Formula & Symmetry & Theory & RPA atomic volume [Å^3/atom] \\
\hline
tetragonal Al4FeZr & P4/mmm & the RPA on the volume (on r²SCAN's orbitals) & 15.91 \\
monoclinic B4Co8FeIr3 & Pm & the RPA on the volume (on r²SCAN's orbitals) & 10.30 \\
CsAg & Pm-3m & the RPA on the volume (on r²SCAN's orbitals) & 42.50 \\
orthorhombic GeO16Sn7 & Immm & the RPA on the volume (on r²SCAN's orbitals) & 11.63 \\